| crystal | space group | system | observed | theory | remark | result |
|---|---|---|---|---|---|---|
| MnP₂GeSe₆ | - | ultrathin sheet | - | GGA-PBEsol | - | EA 4.43 eV |
| 2H-BaCoO₃ | - | - | - | HSE | - | magnetic moment per atom 0.20 μB/atom |
| orthorhombic Ge₅Si | Imm2, no. 44 | (010) surface, d_slab = 18.2 Å, hydrogen termination | - | r²SCAN | - | EA 3.54 eV |
| CdGeP2 | R3m | (11-20) surface, 8.0 Å film | - | GGA-PBEsol | - | VBM depth below vacuum 5.12 eV |
| hexagonal NbP | P6̄m2, no. 187 | - | - | DFT-LDA | doubtful | DOS within ~0.2 eV of EF 0.274 states/eV per atom |
| tetragonal Co₂AgCu | P4mm, no. 99 | - | - | EAM (force field) | - | arithmetic mean of the Voigt and Reuss shear moduli 44.53 GPa; polycrystalline Young's modulus (Hill) 120.3 GPa; stiffness matrix element C11 202.0 GPa; stiffness matrix element C12 76.35 GPa; stiffness matrix element C13 122.9 GPa; stiffness matrix element C33 166.6 GPa |
| InGa2P2As | Cm | - | - | DFT-LDA | doubtful: it includes the strain energy of another functional's geometry | E_form -0.30 eV atom⁻¹ |
| W2MoS3Se3 | Cm | sheet, 1 layer | - | PBE+D3(BJ) | doubtful | VBM depth below vacuum 5.27 eV |
| wurtzite AlSb | P6₃mc, no. 186 | (101̄0) surface, film thickness 11.3 Å | AlSb (phase not stated): ionisation energy 5.22 eV (photothreshold) | HSE06@PBE | - | VBM depth below vacuum 5.15 eV |
| SnPt₂S₂Te₂Se₂ | - | ultrathin sheet | - | LAK | - | E_mix (reference: SnPt₂S₂Se₄ and SnPt₂S₂Te₄ sheets of the same type) 3.469 meV atom⁻¹ |
| monoclinic In₃Ga₃Se₂Te₄ | Cm, no. 8 | Sb_{Te} (site 2 of 4), 1 of 12 replaced | - | r2SCAN+D3(BJ) | - | substitutional energy 1.49 eV |
| Ni₂TlS₂ | - | thin (101)-oriented layer, approx. thickness 7 Å, O instead of the outermost S | - | GGA-PBE | doubtful | WF 4.15 eV |
| orthorhombic Ni₃AgZn₄ | Cmmm, no. 65 | (010) surface, film thickness 18.0 Å | - | GGA-PBEsol | - | DOS within ~0.2 eV of EF 0.426 states/eV per atom |
| monoclinic TaAsP | C2/m, no. 12 | (100) surface, film thickness 8.0 Å | - | GGA-PBEsol | - | γ_surf 1.62 J/m^2 |
| InAlO3 | R-3c | - | - | SevenNet-l3i5 (machine-learned potential) | - | stiffness matrix element C44 86.59 GPa; maximum zone-centre vibrational frequency of the computational cell 697.2 cm-1; νH 0.341; longitudinal sound velocity vl (polycrystalline) 6.407 km s⁻¹; polycrystalline shear wave velocity 3.148 km s⁻¹; elastic Debye temperature θD 484.4 K |
| monoclinic BiSb₃Te₆ | Cm, no. 8 | neutral V_{Sb} (site 3 of 3), relative to the pure elements, supercell of 30 atoms | - | r2SCAN+D3(BJ) | - | ΔEf 1.21 eV |
| tetragonal NaAlGe | P4/nmm, no. 129 | (100) surface, film thickness 10.4 Å | - | GGA-PBE | - | WF 3.48 eV |
| cubic perovskite CsMgF₃ | - | In_{Mg}, doped with 12.5% indium | - | r²SCAN | - | total spin magnetic moment of the cell 1 Bohr magnetons; maximum spin magnetic moment on a single atom 0.501 Bohr magnetons |
| tetragonal Zr₂CN | P4/mmm, no. 123 | Sc_{Zr} (next to 2 C and 4 N), 1 of 16 replaced | - | revPBE | doubtful: it includes the strain energy of another functional's geometry | substitutional energy -0.13 eV |
| cubic BaSrHfZrO₆ | F4̄3m, no. 216 | - | - | MACE-MPA-0 (machine-learned potential) | doubtful: the cell and its end members may not have kept one structure | ΔH_mix relative to BaSrHf₂O₆ (Fm3̄m) and BaSrZr₂O₆ (Fm3̄m) 0.424 meV atom⁻¹ |
| orthorhombic TiTaSi₂ | Immm, no. 71 | (010) surface, film thickness 6.8 Å | - | MACE-MPA-0 (machine-learned potential) | - | γ_surf 1.28 J/m^2 |
| monoclinic Na₁₀In₂Se₇S | Pm, no. 6 | - | - | MACE-MPA-0 (machine-learned potential) | - | polycrystalline shear wave velocity 1.704 km s⁻¹; elastic Debye temperature θD 189.6 K |
| hexagonal TiNbInC | P6̄m2, no. 187 | - | - | GGA-PBE | - | E_form -0.62 eV atom⁻¹ |
| orthorhombic TiNbSi₄ | F222, no. 22 | (110) surface, film thickness 4.1 Å | - | GGA-PBEsol | - | mean NN distance 2.485 Å; distance between the top and bottom atomic planes of the slab 2.273 Å; minimum interatomic distance 2.451 Å |